Calculated properties

When CsRbThBaS4 [#10] is calculated with r²SCAN+SOC (remark: doubtful), the hole effective mass (harmonic mean over directions) is 0.926 mₑ.
When ordered Sn0.25Si0.75 [#44] (+0.8% uniaxial strain along [001]) is calculated with HSE (remark: without LO-TO splitting), the highest optical phonon frequency at Γ is 476 cm-1.
When MgCd2Hg2Te5 [#160] (+1% biaxial strain in the (0001) plane) is calculated with GGA-PBEsol (remark: without LO-TO splitting), the highest optical phonon frequency at Γ is 251 cm-1.
We ran GGA-PBEsol on TiNbPd4 [#47] and found that its average volume per atom is 15 Å³/atom.